Crystal; Symmetry; Case; Method; Remark; Result
rhombohedral Be3 Hg1 S3 Te1; R3m, #160; -; GGA-PBEsol; -; lowest zone-center optical phonon frequency (negative if imaginary) 16.74 cm-1
monoclinic Ni1 Ta3 W2; Cm, #8; -; MACE-MPA-0 (machine-learned potential); without LO-TO splitting; highest phonon wavenumber at q = 0 (without LO–TO splitting) 153 cm-1
tetragonal N2 O1 Zr2; I4/mmm, #139; biaxial ε∥ = +1%, (100) plane; GLLB-SC; doubtful; CBM effective mass 0.44 mₑ
tetragonal Hg1 Pb4 Se1 Te4; I4/mmm, #139; -; SCAN; -; ΔHf -0.31 eV atom⁻¹
monoclinic As1 Cd2 Cu3 O6; C2/m, #12; -; MACE-MPA-0 (machine-learned potential); -; ΔHf -1.01 eV atom⁻¹
orthorhombic Cu1 V3; Cmmm, #65; -; HSE06 hybrid DFT; -; calculated band gap 0.00 eV
CS14; R-3m; at 1.5 GPa; MACE-MPA-0+D3(BJ) (machine-learned potential); "doubtful: it relaxed to a cell whose proportions differ from the given one's by over 8%; without LO-TO splitting"; highest phonon wavenumber at q = 0 (without LO–TO splitting) 1511 cm-1
cubic Ge1 Ta7; Pm-3, #200; -; r2SCAN+rVV10; -; ΔHf -0.13 eV atom⁻¹
monoclinic C8H10N2O3; Cc, #9; at a pressure of 8 GPa; r2SCAN+D3(BJ); -; "longest center-to-vertex distance in the N coordination polyhedron 1.350 angstrom; volume change -23.95 %"
KNaSrCaCl6; R3; -; HSE06 hybrid DFT; -; V/N 30.2 Å3/atom
LuOH; F-43m; -; PBEsol+U+SOC; -; hole effective mass mh* harmonically averaged over directions 1.642 mₑ
rhombohedral La2 O6 Sn1 Sr1; R3, #146; biaxial ε∥ = -1%, (0001) plane; r2SCAN meta-GGA; -; V/N 15.7 Å3/atom
tetragonal platinum tetrafluoride; I41md, #109; uniaxial strain ε = +0.75% along [110]; r2SCAN meta-GGA; -; calculated lowest direct bandgap 1.799 eV
orthorhombic I4 K3 Rb1; Cmmm, #65; -; GGA-PBEsol; -; lowest zone-center optical phonon frequency (negative if imaginary) 26.37 cm-1
monoclinic B1 C2 Ca3 Ge3 La6; C2/m, #12; -; GGA-PBEsol; -; V/N 25.5 Å3/atom
C46H26Br6N8O12; P-1; at 2 GPa; DD-r2SCANH; -; calculated band gap 3.06 eV
tetragonal Al4 Pt5 Rh1; P4/mmm, #123; -; MACE-MPA-0 (machine-learned potential); -; V/N 14.6 Å3/atom
orthorhombic Cd5 P1 Ru6; Immm, #71; -; HISS; -; "density of states within about 0.4 eV of the Fermi energy 0.335 states/eV per atom; spin polarization near the Fermi level -45.30 %; largest atomic spin magnetic moment 1.968 μB"
MgHgZn2Te4; Ama2; -; r2SCAN meta-GGA; -; ΔHf -0.58 eV atom⁻¹
rhombohedral Al1 Mo1 O2; R-3m, #166; -; optB88-vdW; -; "density of states within about 0.2 eV of the Fermi energy 0.269 states/eV per atom; Fermi velocity averaged over the Fermi surface 6.433 10⁵ m/s"
monoclinic Cu2 F4 O2 Ru1; C2/m, #12; lattice fixed to that of RuAg2O2F4; r2SCAN meta-GGA; -; "E_onset (α = 10 μm⁻¹) 0.802 eV; reflectance at 589 nm 86.61 %; 589 nm refractive index 0.203; optical constant k at λ = 589 nm 2.147; 193 nm refractive index 1.709; optical constant k at λ = 193 nm 0.437"
monoclinic Ag3 La1 Y1 Zn1; Cm, #8; biaxial ε∥ = -1%, (100) plane; r2SCAN meta-GGA; -; "unit-cell edge length a 10.78 angstrom; length of lattice vector b 4.613 angstrom; lattice parameter c 7.114 angstrom; mass per unit volume 7.639 g/cc; mean nearest-neighbour distance 2.834 angstrom; shortest bond length from Zn to its first coordination sphere 2.638 angstrom"
tetragonal Gd1 N1 Sc2 Zn1; P4/mmm, #123; at a pressure of 7.5 GPa; MACE-MPA-0 (machine-learned potential); -; V/N 17.5 Å3/atom
monoclinic Al6 Cu1; C2/m, #12; at a pressure of 5 GPa; r2SCAN meta-GGA; -; "longest center-to-vertex distance in the Al coordination polyhedron 2.800 angstrom; volume change -4.459 %"
Mn2GeSe4; I-42m; -0.8% uniaxial strain along [001]; r2SCAN meta-GGA; doubtful: it relaxed to a cell whose proportions differ from the given one's by over 8%; "hole effective mass mh* harmonically averaged over directions 1.862 mₑ; largest atomic spin magnetic moment 4.352 μB; mL (most magnetic element) 0.007 μB; energy difference ΔE with respect to the unstrained lattice 0.086 meV per atom; σ (uniaxial, tension positive) -0.135 GPa"
monoclinic Ge3 Si5 Sn2; Cm, #8; uniaxial strain ε = -1.5% along [001]; r2SCAN meta-GGA; -; V/N 23.1 Å3/atom
rhombohedral Hg3 S4 Zn1; R3m, #160; -; evGW0@r2SCAN; -; calculated band gap 0.68 eV
cubic Ir4 Mg1 Sc1; F-43m, #216; +1% uniaxial deformation along [111], cell otherwise fixed; r2SCAN meta-GGA; -; "density of states within about 0.2 eV of the Fermi energy 0.854 states/eV per atom; energy difference ΔE with respect to the unstrained lattice 1.872 meV per atom; σ (uniaxial, tension positive) 3.591 GPa"
orthorhombic Ni2 Pd2 Sn3; Amm2, #38; -; PET-OMat-S (machine-learned potential); -; lowest zone-center optical phonon frequency (negative if imaginary) 19.03 cm-1
tetragonal Hg3 Mg2 Te5; I-4m2, #119; -; PET-MAD-S 1.6 (machine-learned potential); -; ΔHf -0.56 eV atom⁻¹
La4Rh4InGa; C2/m; -; optPBE-vdW; -; calculated band gap 0.00 eV
cubic Nb1 Sn1; Pm-3m, #221; -; GGA-PBEsol; -; ΔHf 0.04 eV atom⁻¹